Task: estimate the hybrid DFT (HSE06) result for C_O-F complex near the a-Al2O3/a-InGaZnO4 interface (1.2 Å into the a-InGaZnO4 from interface 1) (remark: one site in one model; includes a wider rearrangement of the stack; not checked against measurements).
Answer: binding energy (positive if bound) relative to a free F atom (charge +2 before and after) 3.78 eV and binding energy (positive if bound) relative to a free F atom (charge +1 before and after) 3.60 eV

Q: What does DFT (r2SCAN) give for V_O with added F near the a-HfO2/a-InGaZn4O7 interface (0.9 Å into the a-InGaZn4O7 from interface 2) (remark: one site in one model; not checked against measurements)?
A: The binding energy (positive if bound) relative to a free F atom (charge +1 before and after) is 5.93 eV, the binding energy (positive if bound) relative to a free F atom (Fermi level at mid-gap of amorphous InGaZn4O7) is 5.93 eV and the binding energy (positive if bound) relative to a free F atom (Fermi level at the CBM of amorphous InGaZn4O7) is 5.49 eV.

Q: What does hybrid DFT (HSE06) give for a near-interfacial C DB (three back bonds to Si) with added F in model 3 of a stack of SiO2 on {0001}-oriented 4H-SiC (4H-SiC(000-1) C-face/SiO2, interface no. 2, 0.9 Å on the semiconductor side) (remark: one site in one model; the site was built around H, so may be tight; a lower structure may be missing; a nearby site is lower; a lower state of another sort isn't counted; not checked against measurements)?
A: The binding energy (positive if bound) relative to a free F atom (charge -1 before and after) is 2.11 eV.

Q: What does DFT (r2SCAN) give for substitutional C on the O site plus added F near the a-SiO2/a-InGaZnO4 heterointerface (interface model 2) (4.0 Å into the a-InGaZnO4 from interface 1) (remark: one site in one model; includes a wider rearrangement of the stack; not checked against measurements)?
A: The binding energy (positive if bound) relative to a free F atom (charge +1 before and after) is 6.07 eV.